Simulation summary

| crystal | space group | functional | result |
|---|---|---|---|
| AgNa₂PSe₄ | I-4 | r2SCAN+rVV10 | m_e* 1.00 m_e |
| FeMnNa₂F₇ | Imma | HSE06 | calculated direct gap E_g^dir 2.06 eV |
| Ag3CrCl2F6 | C2/m | r2SCAN+U | silver 4d density of states at the Fermi energy per eV per silver atom 0.40; chromium 3d density of states at the Fermi energy per eV per chromium atom 0.53; chlorine 3p density of states at the Fermi energy per eV per chlorine atom 0.35; fluorine 2p density of states at the Fermi energy per eV per fluorine atom 0.090 |
| NpCl₃F | C2/m | r2SCAN+rVV10 | hole effective mass along [010] 2.8 m_e; hole mass 4° off the a-axis 14 m_e; hole effective mass at 4 degrees from the direction perpendicular to the ab plane 36 m_e |
| FeMnV₂ | Fm-3m | r²SCAN | number of 3d electrons per vanadium atom in filled states 3.9; centre of gravity of the occupied V 3d states with respect to the Fermi energy -2.13 eV; number of 3d electrons per manganese atom in filled states 5.8; centre of gravity of the occupied Mn 3d states with respect to the Fermi energy -2.68 eV; number of 3d electrons per iron atom in filled states 6.7; centre of gravity of the occupied Fe 3d states with respect to the Fermi energy -3.25 eV |
| W₂Ta | I4/mmm | r²SCAN | calculated bandgap 0.00 eV |
| In₅Zn₃Ba₂ | P-4m2 | r²SCAN | number of 5p electrons per barium atom in filled states 6.0; centre of gravity of the occupied Ba 5p states with respect to the Fermi energy -13.81 eV; number of 3d electrons per zinc atom in filled states 10; centre of gravity of the occupied Zn 3d states with respect to the Fermi energy -7.32 eV; number of 5s electrons per indium atom in filled states 1.3; centre of gravity of the occupied In 5s states with respect to the Fermi energy -5.45 eV |
| TiLaCsO₄ | P2₁/m | HSE06 | calculated bandgap 5.77 eV |
| GaRh₃ | Pmmn | r²SCAN | imaginary part of the dielectric constant due to interband transitions at 0.5 eV 87; imaginary part of the dielectric constant due to interband transitions at 0.75 eV 80; imaginary part of the dielectric constant due to interband transitions at 1 eV 70; imaginary part of the dielectric constant due to interband transitions at 1.25 eV 58; imaginary part of the dielectric constant due to interband transitions at 1.5 eV 44; imaginary part of the dielectric constant due to interband transitions at 2 eV 31 |
| Ba2Pd4AuIn3 | P-4m2 | r²SCAN | Ba-site V_zz 0.78 ×10²¹ V/m²; EFG asymmetry parameter η at the Ba site 0.55; abs(C_Q) for Ba 4.46 MHz; Ba NQR frequency ν_NQR (highest line) 2.34 MHz |
| La7Rh4Ir | Cm | r²SCAN | shear modulus μ 17.2 GPa; Young modulus 47.1 GPa; transverse contraction ratio 0.37; ρ 7.83 g/cm^3; hydrostatic bulk modulus 58.8 GPa; A^U 1.4 |
| MnRb₄S₄ | P4₂/nmc | HSE06 | calculated direct gap E_g^dir 0.82 eV |
| NbTa₃Mg₄N₈ | R-3m | r²SCAN | bulk resistivity times mean free path along the axis where the product is largest 43.5 ×10⁻¹⁶ Ω m² |
| LiHCl2 | Cm | r2SCAN+rVV10 | m_e* 0.49 m_e |
| HgAg₂F₅ | C2/c | r²SCAN | density of states at the Fermi level 0.11 per eV per atom |
| MgBaTe₂O₇ | Ama2 | r²SCAN | second-order elastic constant C44 27.4 GPa; second-order elastic constant C55 57.6 GPa; second-order elastic constant C66 34.5 GPa |
| AlMo₁₂Ge₃ | Pmmm | r²SCAN | formation energy -0.19 eV atom⁻¹ |
| PdY₂CaO₆ | P2₁/c | r²SCAN | B_0 147 GPa |
| La5Te4S | I4/mmm | r2SCAN+rVV10 | average atomic basin volume of lanthanum from Bader analysis 24.7 Å³; average atomic basin volume of tellurium from Bader analysis 41.4 Å³; average atomic basin volume of sulfur from Bader analysis 32.0 Å³ |
| Zn₄AuPt₅ | P4/mmm | r²SCAN | V/N 14.6 A^3/atom |
| Sr3Zn3Al2 | Cmcm | r²SCAN | bulk resistivity times mean free path along the axis where the product is largest 41.4 ×10⁻¹⁶ Ω m² |
| Au₆La₅Ca | Immm | r²SCAN | imaginary part of the dielectric constant due to interband transitions at 0.5 eV 62; imaginary part of the dielectric constant due to interband transitions at 0.75 eV 36; imaginary part of the dielectric constant due to interband transitions at 1 eV 25; imaginary part of the dielectric constant due to interband transitions at 1.25 eV 16; imaginary part of the dielectric constant due to interband transitions at 1.5 eV 13; imaginary part of the dielectric constant due to interband transitions at 2 eV 15 |
| Ru₄MnCr | Amm2 | r²SCAN | maximum integrated spin magnetization within an atomic sphere 3.27 Bohr magnetons; min E(other magnetic orders) − min E(altermagnetic orders) -64 meV per magnetic atom |
| IrCoKS₃ | P2₁/m | HSE06 | calculated bandgap 2.15 eV |